## Ac2IrTl4In4 [P4/mmm]
isotropic Eliashberg theory in PBEsol results
superconducting Tc within the isotropic approximation to Eliashberg theory: 0.2 K

## YMg2 [Fd-3m]
isotropic Eliashberg theory in PBEsol results
superconducting Tc within the isotropic approximation to Eliashberg theory: 0.8 K